DFT results

With DFT (r2SCAN), we obtain for the (1 -1 0) face of zinc hafnium ruthenium oxide (Zn15Hf16RuO48) in P1, no. 1 a surface energy per unit area of 1.58 J m-2.